Simulation summary

We ran r2SCAN+SOC on Cr₂MoV₈ [C2/m] and found that its orbital moments (spins along b, Cr) is -0.010 μB and its orbital moments (spins along [0.49 0 1], Cr) is -0.011 μB.
When hexagonal CoSe is calculated with r2SCAN+SOC, the orbital moments (spins along c, Se) is 0.011 μB and the orbital moments (spins along a, Se) is 0.011 μB.